Simulation summary

With LDA+U, we obtain for rhombohedral FeCuO3 (0001) (space group No. 148) (d_slab = 13.6 Å) (remark: not the ground state) a magnetization M of 0.60 μB per atom. With N12, we obtain for rhombohedral LiSn3BiTe5 (space group No. 160) an average electron effective mass of 0.22 mₑ. Calculations on tetragonal ordered In0.2Al0.8N (space group No. 82) with DFT-LDA yield an average electron effective mass of 0.28 mₑ. With r2SCAN meta-GGA, we obtain for monoclinic YSc3Si6Ge6 (space group No. 8) a theoretical density of 4.729 g/cm3, an average nearest-neighbor distance ⟨d_NN⟩ of 2.523 Å, a length of lattice vector a of 20.10 Å, a unit-cell parameter b of 3.832 Å, a c of 7.550 Å and a conventional unit-cell parameter β of 90.03 deg. With DFT (PBEsol), we obtain for tetragonal Na2HgSnSe4 (100) (space group No. 82) (d_slab = 13.5 Å) a surface energy of 0.18 J m⁻². With r2SCAN meta-GGA, we obtain for a neutral O vacancy in Sc3InO (space group Pm-3m) (35-atom cell) a D(E) averaged from about 0.4 eV below to about 0.4 eV above E_F of 0.757 states/eV per atom. With DFT (PBEsol), we obtain for orthorhombic Ti3WSi8 (space group No. 21) a D(E) averaged from about 0.4 eV below to about 0.4 eV above E_F of 0.340 states/eV per atom. Calculations on triclinic Pd4Au2Ag (space group No. 1) with r2SCAN meta-GGA yield a length of lattice vector a of 4.896 Å, a unit-cell parameter b of 6.321 Å and a c of 7.464 Å. Calculations on tetragonal Au5Zn4Ge (110) (space group No. 123) (d_slab = 9.1 Å) with HISS yield a theoretical VBM–CBM gap of 0.00 eV. Calculations on the neutral Cu vacancy (site 2 of 3) in monoclinic Cu4Te2S (space group No. 11) (28-atom simulation cell) with r2SCAN meta-GGA yield a D(E) averaged from about 0.4 eV below to about 0.4 eV above E_F of 0.500 states/eV per atom. Calculations on a sheet of InSiTe3 (space group P-31m) (2 layers) with PBEsol+D3 yield an electron affinity (EA) of 4.56 eV. Calculations on Pb substituting for Sb in tetragonal CoNi2Sb (space group No. 123) (substituted fraction x = 1/8) with r2SCAN meta-GGA yield a substitution energy E_sub of 1.29 eV.